First-principles data

tetragonal Mg7Mo16O32Rh in I-42m was studied in r2SCAN+U, where its density equals 5.65 g/cc.
orthorhombic LuPtSi in Pnma was studied in DFT-r2SCAN, where its density equals 12.44 g/cc, its decomposition energy ΔEd (compound minus competing phases) equals -44 meV per atom, its E_coh equals 6.16 eV atom⁻¹ and its electronic density of states at the Fermi level N(EF) equals 0.35 per eV per atom.